- amorphous In-Ga-Zn-O (In:Ga:Zn = 3:2:1), O atom (of a hydroxyl; neighbours Ga at 1.86 Å (which has 5 O), Ga at 2.02 Å (5 O); H at 1.054 Å; 1.05 Å from the defect) at an O vacancy with two H 2.1 and 4.1 Å away (charge +2; as one H on metal and a hydroxyl; the missing O was bonded to 1 In and 2 Ga; the metals nearest to the vacant site are Ga at 2.4 Å, In at 2.5 Å, Ga at 2.6 Å, In at 3.2 Å and In at 3.3 Å): r2SCAN meta-GGA (remark: not checked against measurements; a learned potential made the glass; without the cell's charged background, about 0.2 eV higher per unit of positive charge; with the core hole its sign may differ) initial-state ΔBE(O 1s) vs. the O mean in the defect-free film 0.55 eV, initial-state O 1s core-level binding energy shift relative to the same atom in the defect-free structure 0.30 eV